With PET-OMAD-S (machine-learned potential), we obtain for HgSnNAs [P3m1] a bulk modulus B of 66 GPa. With GFN1-xTB (tight binding), we obtain for In7P4As3 [Cm] a bulk modulus B of 61 GPa. When CoCl2 (R-3m) is measured, the bulk modulus is 22.9 GPa. Calculations on CdCl2-type cobalt dichloride with rVV10 yield a bulk modulus B of 29 GPa. Calculations on HfV5N6 [P-6m2] with GGA-PBEsol yield a bulk modulus B of 331 GPa. With PBEsol+D3(BJ), we obtain for RbAgS [P4/nmm] a bulk modulus B of 42 GPa. With GGA-PBEsol, we obtain for MgCd2SeTe2 [Cm] a bulk modulus B of 43 GPa. Calculations on Sn6O [P-31c] with GFN1-xTB (tight binding) yield a bulk modulus B of 187 GPa. With PET-OMat-S (machine-learned potential), we obtain for Pt2PdSi [P21/m] a bulk modulus B of 149 GPa.